Simulation summary

compound	space group	functional	result
Mg2Cu5Zn5	Pmmm	DFT (r2SCAN)	minimum copper–zinc bond distance d<sub>min</sub> 2.43 Å; closest Cu–Cu contact distance 2.49 Å; minimum magnesium–copper bond distance d<sub>min</sub> 2.85 Å
IrVTe<sub>4</sub>	Pmn2<sub>1</sub>, no. 31	r²SCAN+rVV10	minimum vanadium–tellurium bond distance d<sub>min</sub> 2.56 Å; minimum iridium–tellurium bond distance d<sub>min</sub> 2.65 Å
Rb<sub>2</sub>MgFeH<sub>6</sub>	P-3m1, no. 164	DFT (r2SCAN)	minimum iron–hydrogen bond distance d<sub>min</sub> 1.64 Å; minimum magnesium–hydrogen bond distance d<sub>min</sub> 1.99 Å; minimum rubidium–hydrogen bond distance d<sub>min</sub> 2.88 Å
CsAg<sub>2</sub>Br<sub>2</sub>F	P2<sub>1</sub>/m, no. 11	r²SCAN+rVV10	minimum silver–fluorine bond distance d<sub>min</sub> 2.36 Å; minimum silver–bromine bond distance d<sub>min</sub> 2.69 Å; minimum cesium–fluorine bond distance d<sub>min</sub> 2.84 Å
Ba<sub>2</sub>ZnSn<sub>3</sub>	Pmm2, no. 25	DFT (r2SCAN)	minimum zinc–tin bond distance d<sub>min</sub> 2.62 Å; closest Sn–Sn contact distance 2.87 Å; minimum barium–tin bond distance d<sub>min</sub> 3.67 Å
MgAg2Zn3	C2/m	DFT (r2SCAN)	closest Zn–Zn contact distance 2.68 Å; minimum silver–zinc bond distance d<sub>min</sub> 2.70 Å; minimum magnesium–silver bond distance d<sub>min</sub> 2.76 Å
BaSr<sub>7</sub>CoFe<sub>7</sub>O<sub>24</sub>	R3m, no. 160	r²SCAN+U	minimum iron–oxygen bond distance d<sub>min</sub> 1.91 Å; minimum cobalt–oxygen bond distance d<sub>min</sub> 1.93 Å; minimum strontium–oxygen bond distance d<sub>min</sub> 2.67 Å; minimum barium–oxygen bond distance d<sub>min</sub> 2.77 Å
Sr<sub>6</sub>Te<sub>5</sub>	C2/m, no. 12	r²SCAN+rVV10	minimum strontium–tellurium bond distance d<sub>min</sub> 3.30 Å
Tl3LaTe2O9	P63/mmc	DFT (r2SCAN)	minimum tellurium–oxygen bond distance d<sub>min</sub> 1.87 Å; minimum lanthanum–oxygen bond distance d<sub>min</sub> 2.39 Å; minimum thallium–oxygen bond distance d<sub>min</sub> 2.97 Å
Y<sub>3</sub>ScZn	Cmcm, no. 63	DFT (r2SCAN)	minimum yttrium–zinc bond distance d<sub>min</sub> 3.03 Å; minimum yttrium–scandium bond distance d<sub>min</sub> 3.33 Å
YAgCr<sub>2</sub>O<sub>8</sub>	I-4m2, no. 119	DFT (r2SCAN)	minimum chromium–oxygen bond distance d<sub>min</sub> 1.64 Å; minimum yttrium–oxygen bond distance d<sub>min</sub> 2.31 Å; minimum silver–oxygen bond distance d<sub>min</sub> 2.36 Å
Rb<sub>2</sub>SrNpS<sub>4</sub>	P2/m, no. 10	r²SCAN+rVV10	minimum neptunium–sulfur bond distance d<sub>min</sub> 2.68 Å; minimum strontium–sulfur bond distance d<sub>min</sub> 2.95 Å; minimum rubidium–sulfur bond distance d<sub>min</sub> 3.26 Å